Calculated properties

At the DFT-r2SCAN level, Al$_5$C$_3$N in P6$_3$mc (at 600 K) shows a frequency below which heat is carried (50%) of 164 cm-1 and a frequency below which heat is carried (90%) of 381 cm-1.
At the DFT-r2SCAN level, M′-neodymium tantalate (at 300 K) shows a frequency below which heat is carried (50%) of 63 cm-1 and a frequency below which heat is carried (90%) of 240 cm-1.
According to r2SCAN+rVV10, Ba4As2Se in Fd-3m (at 300 K) has a frequency below which heat is carried (50%) of 31 cm-1 and a frequency below which heat is carried (90%) of 84 cm-1.
According to DFT-r2SCAN, Mg$_2$BN$_2$Br in C2/c (at 300 K) has a frequency below which heat is carried (50%) of 85 cm-1 and a frequency below which heat is carried (90%) of 318 cm-1.
At the r2SCAN+rVV10 level, SrCaZnAs$_2$ in Cmc2$_1$ (at 300 K) shows a frequency below which heat is carried (50%) of 49 cm-1 and a frequency below which heat is carried (90%) of 136 cm-1.
According to r2SCAN+rVV10, Fr2TcCl6 in Fm-3m (at 300 K) has a frequency below which heat is carried (50%) of 25 cm-1 and a frequency below which heat is carried (90%) of 45 cm-1.
At the r2SCAN+rVV10 level, GeSe in R-3m (at 300 K) shows a frequency below which heat is carried (50%) of 50 cm-1 and a frequency below which heat is carried (90%) of 104 cm-1.
According to r2SCAN+U, GdMnO3 in Pnma (at 300 K) has a frequency below which heat is carried (50%) of 65 cm-1 and a frequency below which heat is carried (90%) of 333 cm-1.
According to r2SCAN+rVV10, C$_8$H$_4$CuN$_4$NiS$_4$ in P4$_2$/mmc (at 300 K) has a frequency below which heat is carried (50%) of 61 cm-1 and a frequency below which heat is carried (90%) of 208 cm-1.
According to DFT-r2SCAN, high-pressure cubic palladium(II) fluoride (at 300 K) has a frequency below which heat is carried (50%) of 75 cm-1 and a frequency below which heat is carried (90%) of 151 cm-1.
According to DFT-r2SCAN, AgGeSbO5 in C2/c (at 600 K) has a frequency below which heat is carried (50%) of 84 cm-1 and a frequency below which heat is carried (90%) of 385 cm-1.
According to r2SCAN+U, LiNbO3-type nickel titanate (at 600 K) has a frequency below which heat is carried (50%) of 95 cm-1 and a frequency below which heat is carried (90%) of 248 cm-1.
At the DFT-r2SCAN level, Y3AgGeS7 in P63 (at 300 K) shows a frequency below which heat is carried (50%) of 47 cm-1 and a frequency below which heat is carried (90%) of 95 cm-1.
At the DFT-r2SCAN level, SrInAsO in P63mc (at 300 K) shows a frequency below which heat is carried (50%) of 53 cm-1 and a frequency below which heat is carried (90%) of 121 cm-1.
At the DFT-r2SCAN level, SrTm$_2$O$_4$ in Pnma (at 300 K) shows a frequency below which heat is carried (50%) of 63 cm-1 and a frequency below which heat is carried (90%) of 149 cm-1.
At the r2SCAN+U level, CoFeCrO$_4$ in Imma (at 600 K) shows a frequency below which heat is carried (50%) of 79 cm-1 and a frequency below which heat is carried (90%) of 239 cm-1.
According to DFT-r2SCAN, BaAl2P2 in P21/c (at 300 K) has a frequency below which heat is carried (50%) of 37 cm-1 and a frequency below which heat is carried (90%) of 142 cm-1.
According to DFT-r2SCAN, Ba$_3$GaN$_3$ in P6$_3$/m (at 600 K) has a frequency below which heat is carried (50%) of 36 cm-1 and a frequency below which heat is carried (90%) of 189 cm-1.
According to DFT-r2SCAN, β-copper niobate (at 300 K) has a frequency below which heat is carried (50%) of 71 cm-1 and a frequency below which heat is carried (90%) of 219 cm-1.
At the r2SCAN+rVV10 level, B$_2$S$_2$O$_9$ in C2 (at 600 K) shows a frequency below which heat is carried (50%) of 127 cm-1 and a frequency below which heat is carried (90%) of 490 cm-1.
According to DFT-r2SCAN, InGaS$_3$ in P6$_1$ (at 300 K) has a frequency below which heat is carried (50%) of 26 cm-1 and a frequency below which heat is carried (90%) of 50 cm-1.
At the DFT-r2SCAN level, double perovskite Sr$_2$TmRuO$_6$ (at 300 K) shows a frequency below which heat is carried (50%) of 61 cm-1 and a frequency below which heat is carried (90%) of 172 cm-1.
According to DFT-r2SCAN, BaCu2SiSeS3 in P1 (at 300 K) has a frequency below which heat is carried (50%) of 36 cm-1 and a frequency below which heat is carried (90%) of 113 cm-1.
According to DFT-r2SCAN, TaFeRuGa in F$\bar{4}$3m (at 300 K) has a frequency below which heat is carried (50%) of 101 cm-1 and a frequency below which heat is carried (90%) of 205 cm-1.
According to DFT-r2SCAN, Ba2ZnMoO6 in Fm-3m (at 600 K) has a frequency below which heat is carried (50%) of 78 cm-1 and a frequency below which heat is carried (90%) of 358 cm-1.
At the r2SCAN+rVV10 level, SrCa$_2$Te$_3$ in Immm (at 600 K) shows a frequency below which heat is carried (50%) of 46 cm-1 and a frequency below which heat is carried (90%) of 91 cm-1.
According to DFT-r2SCAN, Cu2MgCr4S8 in R-3m (at 300 K) has a frequency below which heat is carried (50%) of 52 cm-1 and a frequency below which heat is carried (90%) of 179 cm-1.
According to DFT-r2SCAN, MgSb$_2$O$_4$ in P4$_2$/mbc (at 600 K) has a frequency below which heat is carried (50%) of 48 cm-1 and a frequency below which heat is carried (90%) of 341 cm-1.
At the r2SCAN+rVV10 level, Cu4HfTe4 in I-42m (at 300 K) shows a frequency below which heat is carried (50%) of 31 cm-1 and a frequency below which heat is carried (90%) of 60 cm-1.
According to r2SCAN+U, mullite-type NdMn$_2$O$_5$ (at 600 K) has a frequency below which heat is carried (50%) of 66 cm-1 and a frequency below which heat is carried (90%) of 194 cm-1.
According to DFT-r2SCAN, KMgBO$_3$ in P2$_1$3 (at 300 K) has a frequency below which heat is carried (50%) of 63 cm-1 and a frequency below which heat is carried (90%) of 163 cm-1.
According to DFT-r2SCAN, Ga$_8$BiAs$_7$ in F$\bar{4}$3m (at 600 K) has a frequency below which heat is carried (50%) of 48 cm-1 and a frequency below which heat is carried (90%) of 115 cm-1.